| Crystal | Case | Theory | Remark | Result |
|---|---|---|---|---|
| the reaction MoOI2* → MoOI* + I* on Mo(110) precovered with 10.7 O per nm² | 1.12 nm² cell | optB88-vdW//rev-vdW-DF2 | this method puts whole depositions too far uphill; the layer rearranges into a higher form than its reference, and a lower one may exist; an adsorbed state may be short-lived; the layer has a lower arrangement that the search missed | reaction energy (each species adsorbed separately) -0.46 eV |
| bond scission in SiBr₃I* yielding SiBr₂I* + Br* on Si-terminated TiSi(210) (axes chosen so that b < c < a) | - | optB88-vdW//rev-vdW-DF2 | not checked against measurements | reaction energy (each species adsorbed separately) -1.99 eV |
| the reaction Ru(Cp)* → Ru(cyclo[CCHCHCHCH])* + H* on Ru(10-11) | - | r2SCAN+rVV10//rev-vdW-DF2 | this method puts whole depositions too far uphill | reaction energy (each species adsorbed separately) -0.26 eV |
| Si(100)-(2×1) surface with every surface dimer terminated by one F per atom | etch step (*Ge)(*Si)(*SiF)SiF + F2(g) → (*Ge)(*Si)SiF2 + *SiF2 (F2 breaking the Si-Si dimer bond; Ge in place of one of the site's Si neighbours), surface area of 1.18 nm² per cell | HSE06-D3(BJ)//r2SCAN+rVV10 | not checked against measurements | reaction energy (from the separated reactants to the product) -8.25 eV |
| surface reaction CCCC_ads → CCC_ads + C_ads at the Si-terminated (101̄2) surface of TaSi₂ | - | r2SCAN+rVV10//rev-vdW-DF2 | not checked against measurements; the surface itself rearranges | reaction energy (each species adsorbed separately) 0.61 eV |
| amorphous SiO2 with 4.1 OH per nm² | reaction O-H* + ZrCp(NMe2)3 → O-Zr(C5H5)(NMe2)2* + HNMe2 (with further changes of bonds; ZrCp(NMe2)3 = (cyclopentadienyl)tris(dimethylamido)zirconium), 1.45 nm² cell | optB88-vdW//r2SCAN+rVV10 | not checked against measurements; one patch of a glass that a learned potential made; the gaseous product is hardly bound there; the slab has a lower form | reaction energy (from the separated reactants to the adsorbed products) -2.19 eV |
| fragmentation CH₂NH₂(a) → CH₂(a) + NH₂(a) on (101̄1)-oriented ε-TaN with nitrogen termination | - | optB88-vdW//rev-vdW-DF2 | not checked against measurements | reaction energy (each species adsorbed separately) -1.39 eV |
| amorphous hydrogenated silicon carbonitride (a-SiCN:H) containing 21 at.% hydrogen (Si₄₆N₃₂C₂₆H₂₈ model) | reaction Si-H + HF → Si-F + H2 of one molecule with one Si-H bond, scissile bond 1.49 Å, one site picked for a low-lying TS, Si reaction center bound to 1 H, 1 N and 2 C, departing H bound to 1 Si | rev-vdW-DF2 on r2SCAN+rVV10 geometries | the same calculation in r2SCAN+rVV10 missed its lab check on reaction energies; the glass is a bond-switching model; other bonds change too; this glass's gap and easiest reactions may be those of defects | reaction energy (from the free gas and the empty glass, with the by-product removed to the gas, negative if favourable) -1.50 eV |
| reaction Ti(CH3CH(CH3)O)4* → Ti(CH3CH(CH3)O)3* + CH3CH(CH3)O* on N/Ti-terminated TiN(100) | - | r2SCAN+rVV10//rev-vdW-DF2 | this method puts whole depositions too far uphill | reaction energy (each species adsorbed separately) 1.48 eV |
| reaction H2* → 2 H* on Si/Ti-terminated C54-TiSi2(131) (axes a < b < c) | - | RPBE//rev-vdW-DF2 | not checked against measurements | reaction energy (each species adsorbed separately) -0.02 eV |
| splitting of surface-bound CH₃CC into surface-bound CH₂CC and one hydrogen adatom on the (001) face of beta-Mo₂N terminated by molybdenum and nitrogen | - | rev-vdW-DF2 | not checked against measurements; the program warned about an electronic state | reaction energy (each species adsorbed separately) -0.43 eV |
| surface reaction Al(acac)Cl₂(ads) → AlCl₂(ads) + acac(ads) on CoAl(110) with Al/Co termination | acac: acetylacetonate | optB88-vdW//rev-vdW-DF2 | this method puts whole depositions too far uphill | reaction energy (each species adsorbed separately) 0.74 eV |